Calculated properties

- Sc₆Zn₄CdSi (#65): MACE-MPA-0 (machine-learned potential) shear modulus (VRH average) 34.78 GPa, Young's modulus (Voigt–Reuss–Hill average) 88.40 GPa, maximum zone-centre vibrational frequency of the computational cell 267.4 cm⁻¹, alloy formation enthalpy from the Cmmm parent compounds Sc₆Zn₅Si and Sc₆Cd₅Si 11.92 meV/atom, Voigt-Reuss-Hill Poisson ratio ν_VRH 0.271, longitudinal wave velocity of the polycrystalline aggregate 4.754 km s⁻¹
- ReFeP (#62): PET-OMat-S (machine-learned potential) shear modulus (VRH average) 152.0 GPa, Young's modulus (Voigt–Reuss–Hill average) 385.5 GPa, Voigt-Reuss-Hill Poisson ratio ν_VRH 0.268, longitudinal wave velocity of the polycrystalline aggregate 6.141 km s⁻¹, isotropic aggregate VS 3.458 km s⁻¹, Debye characteristic temperature from elastic data 501.9 K